Simulation summary

[r²SCAN] monoclinic NaLu₅S₈ (C2/m): first-step mass loss due to S release = 5.6 %
[r2SCAN+rVV10] orthorhombic LuAcS₃ (Pnma): first-step mass loss due to S release = 6.4 %